First-principles data

* cubic Ir3Rh (Pm-3m, cubic), (111) surface, t_film = 17.6 Å: DFT-LDA (remark: doubtful: it includes the strain energy of another functional's geometry) specific surface energy 2.81 J/m^2
* hexagonal SrLa2Cu6 (P6/mmm, hexagonal), (10-10) surface, t_film = 6.4 Å: r2SCAN meta-GGA specific surface energy 1.21 J/m^2
* monoclinic Ca3Al2Ge4 (C2/m, monoclinic), (110) surface, t_film = 3.8 Å: r2SCAN meta-GGA specific surface energy 0.91 J/m^2
* celestine (strontium sulfate), (001) surface, t_film = 6.9 Å: GGA-PBEsol specific surface energy 0.38 J/m^2
* Na2CdSTe (P3m1), (11-20) surface, 9.1 Å film: GGA-PBEsol specific surface energy 0.35 J/m^2
* tetragonal ScRu2Ga2 (P4/mbm, tetragonal), (100) surface, t_film = 10.6 Å: GGA-PBEsol specific surface energy 2.31 J/m^2
* CaRhGa3 (I4mm), (100) surface, 8.4 Å film: GGA-PBEsol specific surface energy 1.04 J/m^2
* orthorhombic gallium monoxide (Imm2, orthorhombic), (110) surface, t_film = 11.5 Å: r2SCAN+rVV10 (remark: doubtful: it includes the strain energy of another functional's geometry) specific surface energy 2.22 J/m^2
* tetragonal SrCo2GeP (I4mm, tetragonal), (100) surface, t_film = 5.7 Å: r2SCAN meta-GGA specific surface energy 1.51 J/m^2
* tetragonal Fe5Pt4Pd (P4/mmm, tetragonal), (110) surface, t_film = 5.7 Å: GGA-PBEsol specific surface energy 2.47 J/m^2
* monoclinic K5H3F2 (C2/m, monoclinic), (010) surface, t_film = 5.8 Å: r2SCAN meta-GGA specific surface energy 0.39 J/m^2
* tetragonal Sr2NbO4 (I4/mmm, tetragonal), (100) surface, t_film = 10.0 Å: HSEsol (remark: doubtful: it includes the strain energy of another functional's geometry) specific surface energy 1.03 J/m^2